compound & system & theory & remark & result \\
\hline
a 4-atom Ti cluster on bare GaN(10-10) & lowest form found, unreacted with the surface & PBEsol & the same calculation in r2SCAN+rVV10 missed its lab check; the intact adatom is only metastable; rests on an intact structure that is metastable against reacting with the surface; the flat form isn't level & binding energy per atom relative to isolated adatoms (positive = bound) 0.15 eV; dissociation energy for loss of one atom as an isolated adatom 0.13 eV \\
a 2-atom Zn cluster on Ti(0001) & lowest form found, unreacted with the surface & PBEsol & the same calculation in r2SCAN+rVV10 missed its lab check; the program warned about an electronic state; the slab's magnetism may be an artefact & binding energy per atom relative to isolated adatoms (positive = bound) 0.04 eV; dissociation energy for loss of one atom as an isolated adatom 0.07 eV; energy per metal atom referenced to the bulk phase of the metal -0.32 eV; E$_{bind}$ per atom, free-atom reference (positive = stable) 1.90 eV \\
a 3-atom Nb cluster on a free monolayer of MoS2, with one top S in 16 missing & lowest form found, unreacted with the surface & r2SCAN+rVV10 & this method missed its lab check; each separated part has a vacancy of its own; rests on an intact structure that is metastable against reacting with the surface; the flat form isn't level & binding energy per atom relative to isolated adatoms (positive = bound) -0.77 eV; dissociation energy for loss of one atom as an isolated adatom -1.24 eV \\
a 4-atom Fe cluster on bare MgO(100) & lowest form found, unreacted with the surface & HSE06+D3(BJ)//r2SCAN+rVV10 & the same calculation in r2SCAN+rVV10 missed its lab check; a larger cell may hold a lower, longer shape & binding energy per atom relative to isolated adatoms (positive = bound) 0.43 eV; E$_{bind}$ per atom, free-atom reference (positive = stable) 1.87 eV; energy to split into supported clusters of 2 and 2 atoms 2.10 eV \\
Pt_3 on Mo(110)-(2×1)-O (0.5 ML, threefold hollow sites) & lowest-energy isomer located, incl. any surface reaction & RPBE & the same calculation in r2SCAN+rVV10 missed its lab check; may include a change of the surface itself; it reacts with the surface, and a lower structure may well be missing & binding energy per atom relative to isolated adatoms (positive = bound) 0.29 eV \\
Mn_6 on Ru(0001) with 1 ML of H in fcc hollows & lowest-energy isomer identified, without surface reaction & RPBE & the same calculation in r2SCAN+rVV10 missed its lab check; a larger cell may hold a lower, longer shape; rests on an intact structure that is metastable against reacting with the surface & binding energy per atom relative to isolated adatoms (positive = bound) 0.43 eV; E$_{bind}$ per atom, free-atom reference (positive = stable) 2.46 eV; energy to split into supported clusters of 4 and 2 atoms 0.74 eV; energy to split into supported clusters of 3 and 3 atoms 0.56 eV \\
a 2-atom Pd cluster on α-cristobalite SiO2(101) with 4.9 F per nm² & lowest form found, unreacted with the surface & r2SCAN+rVV10 & this method missed its lab check; an atom lies within the surface & binding energy per atom relative to isolated adatoms (positive = bound) 0.34 eV; dissociation energy for loss of one atom as an isolated adatom 0.69 eV \\
a 5-atom Pd cluster on bare RuAl(110) & lowest form found, unreacted with the surface & r2SCAN+rVV10 & this method missed its lab check; the program warned about an electronic state; the slab's magnetism may be an artefact & binding energy per atom relative to isolated adatoms (positive = bound) 0.16 eV; dissociation energy for loss of one atom as an isolated adatom 0.41 eV; E$_{bind}$ per atom, free-atom reference (positive = stable) 4.46 eV; energy to split into supported clusters of 3 and 2 atoms 0.46 eV \\
Re_2 on H-terminated Si(100)-(2×1), one H per dimer atom & lowest-energy isomer located, incl. any surface reaction & r2SCAN+rVV10 & this method missed its lab check; an atom lies within the surface; includes the cost of raising sunken adatoms to the surface; it reacts with the surface, and a lower structure may well be missing & binding energy per atom relative to isolated adatoms (positive = bound) 0.35 eV \\
a 6-atom In cluster on bare GaAs(110) & lowest form found, unreacted with the surface & HSE06+D3(BJ)//r2SCAN+rVV10 & the same calculation in r2SCAN+rVV10 missed its lab check; the flat form isn't level & binding energy per atom relative to isolated adatoms (positive = bound) 0.39 eV; E$_{bind}$ per atom, free-atom reference (positive = stable) 2.51 eV; energy to split into supported clusters of 4 and 2 atoms 0.99 eV \\
Bi_5 on clean ZrN(100) & lowest-energy isomer identified, without surface reaction & RPBE & the same calculation in r2SCAN+rVV10 missed its lab check; the flat form isn't level & binding energy per atom relative to isolated adatoms (positive = bound) 0.13 eV; E$_{bind}$ per atom, free-atom reference (positive = stable) 2.32 eV; energy to split into supported clusters of 3 and 2 atoms 0.22 eV \\
Mn_n cluster (n = 2) adsorbed on a 1T-phase SnS$_{2}$ monolayer & lowest-energy isomer located, incl. any surface reaction & rev-vdW-DF2 & the same calculation in r2SCAN+rVV10 missed its lab check; an atom lies within the surface; it reacts with the surface, and a lower structure may well be missing & binding energy per atom relative to isolated adatoms (positive = bound) 0.19 eV; E$_{bind}$ per atom, free-atom reference (positive = stable) 3.73 eV \\
Ti_5 cluster on β-Si$_{3}$N$_{4}$(10$\bar{1}$0) with 4.5 NH$_{2}$ and 4.5 NH groups per nm² & lowest-energy isomer identified, without surface reaction & rev-vdW-DF2 & the same calculation in r2SCAN+rVV10 missed its lab check; may include a change of the surface itself; a much lower form may have been missed; rests on an intact structure that is metastable against reacting with the surface; a cluster reacted with the surface in this method; the flat form isn't level & binding energy per atom relative to isolated adatoms (positive = bound) 1.83 eV; dissociation energy for loss of one atom as an isolated adatom 2.34 eV; energy per metal atom referenced to the bulk phase of the metal 1.90 eV; E$_{bind}$ per atom, free-atom reference (positive = stable) 3.49 eV; energy to split into supported clusters of 3 and 2 atoms 2.93 eV \\
adsorbed rhenium cluster of 2 atoms on the clean W-terminated WC(0001) surface & lowest-energy isomer identified, without surface reaction & PBEsol & the same calculation in r2SCAN+rVV10 missed its lab check & binding energy per atom relative to isolated adatoms (positive = bound) 0.00 eV; dissociation energy for loss of one atom as an isolated adatom -0.01 eV; energy per metal atom referenced to the bulk phase of the metal 1.72 eV; E$_{bind}$ per atom, free-atom reference (positive = stable) 7.07 eV \\
a 5-atom W cluster on bare monoclinic WO3(001) & lowest form found, unreacted with the surface & rev-vdW-DF2 & the same calculation in r2SCAN+rVV10 missed its lab check; may include a change of the surface itself; an atom lies within the surface; includes the cost of raising sunken adatoms to the surface; rests on an intact structure that is metastable against reacting with the surface & binding energy per atom relative to isolated adatoms (positive = bound) -0.17 eV; dissociation energy for loss of one atom as an isolated adatom 0.22 eV \\
a 4-atom Mg cluster on monolayer MoSe2 & lowest form found, unreacted with the surface & HSE06+D3(BJ)//r2SCAN+rVV10 & the same calculation in r2SCAN+rVV10 missed its lab check; a larger cell may hold a lower, longer shape & binding energy per atom relative to isolated adatoms (positive = bound) 0.40 eV; E$_{bind}$ per atom, free-atom reference (positive = stable) 0.90 eV; energy to split into supported clusters of 2 and 2 atoms 0.81 eV \\
supported cluster of 6 magnesium atoms on bare β-Mo$_{2}$N(001) & lowest-energy isomer identified, without surface reaction & RPBE & the same calculation in r2SCAN+rVV10 missed its lab check; a larger cell may hold a lower, longer shape & binding energy per atom relative to isolated adatoms (positive = bound) 0.36 eV; dissociation energy for loss of one atom as an isolated adatom 0.40 eV; energy per metal atom referenced to the bulk phase of the metal -0.18 eV; E$_{bind}$ per atom, free-atom reference (positive = stable) 1.52 eV; energy to split into supported clusters of 4 and 2 atoms 0.50 eV; energy to split into supported clusters of 3 and 3 atoms 0.67 eV \\
a 3-atom Cu cluster on bare C54-TiSi2(001) & lowest form found, including any reaction with the surface & RPBE & the same calculation in r2SCAN+rVV10 missed its lab check; may include a change of the surface itself; it reacts with the surface, and a lower structure may well be missing; the thin slab distorts; the surface is metastable, as it has a lower form & binding energy per atom relative to isolated adatoms (positive = bound) -0.13 eV; energy per metal atom referenced to the bulk phase of the metal -0.36 eV; E$_{bind}$ per atom, free-atom reference (positive = stable) 3.39 eV \\
cluster of 4 Mg atoms on the bare monoclinic HfO$_{2}$($\bar{1}$11) surface & lowest-energy isomer identified, without surface reaction & PBEsol & the same calculation in r2SCAN+rVV10 missed its lab check; rests on an intact structure that is metastable against reacting with the surface; the flat form isn't level & binding energy per atom relative to isolated adatoms (positive = bound) 0.27 eV; dissociation energy for loss of one atom as an isolated adatom 0.27 eV \\
a 4-atom Ni cluster on Pt(111) & lowest form found, unreacted with the surface & RPBE & the same calculation in r2SCAN+rVV10 missed its lab check & binding energy per atom relative to isolated adatoms (positive = bound) 0.19 eV; dissociation energy for loss of one atom as an isolated adatom 0.25 eV; energy per metal atom referenced to the bulk phase of the metal 0.56 eV; E$_{bind}$ per atom, free-atom reference (positive = stable) 3.58 eV; energy to split into supported clusters of 2 and 2 atoms 0.58 eV \\